Ge$_{4}$SeS$_{3}$ (P$\bar{1}$, No. 2), Ta$_{Ge}$ defect, ordered-alloy cell, site 2i, S coordination number 3, mean interatomic distance to these S atoms 2.44 Å by r²SCAN+rVV10 (remark: this charge state isn't settled) -> distance from the Ta atom to its nearest neighbour, S (charge 0) 2.49 Å, displacement of the Ta atom from the lattice site (charge 0) 0.81 Å, distance from the Ta atom to its nearest neighbour, S (charge -1) 2.47 Å, displacement of the Ta atom from the lattice site (charge -1) 0.82 Å